Simulation summary

A Ta_Sn center in tetragonal Sn₂TiO₄ [P4₂/mbc] (sublattice concentration 1/8) was studied in DFT (r2SCAN), where its c-axis length equals 5.936 Å, its average distance from the impurity site to the 3 nearest atoms equals 1.874 Å and its relative variation of the volume per atom equals -3.557 %.

Within DFT (LDA), the (101) surface of VPt [P4/mmm] (19.8 Å film) (remark: doubtful: it includes the strain energy of another functional's geometry) is found to have a surface energy σ of 2.64 J/m².

tetragonal CuInSnTe₄ [I4̄] was studied in revTPSS (remark: doubtful: it includes the strain energy of another functional's geometry), where its formation energy equals -0.16 eV/atom.

Within DFT (PBEsol), Cs2RuCl4Br2 [I4/mmm] is found to have a V/N of 30.1 Å^3/atom.

Within hybrid DFT (HSE06), a neutral V_Pb center (next to 5 Se and 1 Te) in tetragonal Pb₅SSe₃Te [I4mm] (30-site supercell) is found to have a calculated widest band gap in the vicinity of the Fermi level of 0.879 eV and a calculated electronic gap between occupied and empty levels of 0.000 eV.

the tetragonal Y₂NiAl₄Si₂(101) surface [I4/mmm] (t_film = 8.0 Å) was studied in hybrid DFT (HSE06), where its calculated electronic band gap equals 0.00 eV.

Rb3AuI2 [I4/mmm] was studied in PET-MAD-S 1.6+D3(BJ) (machine-learned potential), where its B_0 equals 11 GPa.

Within DFT (r2SCAN), the rhombohedral MgFe₆Ge₄(101̄1) surface [R3̄m] (t_film = 12.6 Å) is found to have a magnetic moment per atom of 1.39 μ_B/atom.

Within DFT (r2SCAN), the (110) surface of TiMoN [I41md] (5.9 Å film) is found to have a surface energy σ of 2.84 J/m².

Within hybrid DFT (HSE06), the tetragonal HfGeS(100) surface [P4/nmm] (t_film = 7.2 Å) is found to have an ionisation energy of 4.91 eV.

A Cl_O center (next to 1 Cu) in orthorhombic Ba₂CuO₃ [Immm] (sublattice concentration 1/15) was studied in DFT (r2SCAN), where its lattice parameter a equals 3.792 Å, its lattice parameter b equals 4.265 Å, its c-axis length equals 13.18 Å, its average distance from the dopant site to its nearest neighbor equals 2.220 Å and its relative variation of the volume per atom equals 4.428 %.

A neutral V_Fe center in tetragonal FeGe₂ [P4₂/mnm] (24-site supercell) was studied in DFT (PBEsol) (remark: doubtful: the moment doesn't fit the electron count, so bands are partly filled on this k-mesh), where its M_tot per cell equals 0.721 μB and its largest atomic spin magnetic moment equals 0.173 μB.

tetragonal ordered NbW₀.₅Mo₀.₅ [P4/mmm] was studied in DFT (LDA), where its electronic density of states near the Fermi level (within about 0.2 eV) equals 0.589 states/eV per atom and its Fermi velocity averaged over the Fermi surface equals 7.498 10⁵ m/s.

Within DFT (PBEsol), an Al_Ge center in orthorhombic Sr₂Rh₅Ge₄ [Fmmm] (sublattice concentration 1/12) is found to have a substitutional energy of -0.11 eV.

Within DFT (LDA), Ca8As4BrClI2 [P2/m] is found to have a calculated electronic band gap of 1.63 eV.

Within hybrid DFT (HSE06), a neutral Sb vacancy (site 4 of 4) in Ga3AlSb4 [Pm] (32-atom cell) is found to have a calculated widest band gap in the vicinity of the Fermi level of 0.501 eV and a calculated electronic gap between occupied and empty levels of 0.000 eV.